rev-vdW-DF2 run on WF6 adsorbed on bare RuAl(110), coverage 1.00 per nm², intact (remark: the same calculation in r2SCAN+rVV10 missed its lab check; partly dissociated, with a bond stretched by over 18%; at best metastable, as a reacted form is lower in r2SCAN+rVV10) finished: binding energy to the surface (negative if bound) = -1.58 eV